r2SCAN ΔSCF on r2SCAN+rVV10 geometries gives a C atom (in C7H12HfNO2; bonded to H, 2 C and Hf; one of 5 alike) of the adsorbed product of the step O-Hf(C5H5)(NMe2)2* + H2O2 → O-Hf(C5H5)(NMe2)(OOH)* + HNMe2 (earlier: HfCp(NMe2)3 binds at O-H and loses NMe2 as HNMe2) on α-cristobalite SiO2(101) surface with 4.9 single silanol groups per nm² (at a coverage of 0.61/nm²) (remark: its lab check passed, but had no case like this; the product may have lower forms) an EB(C 1s) (adsorbate-free surface E_vac = 0, calibrated to one experimental line) of 289.97 eV.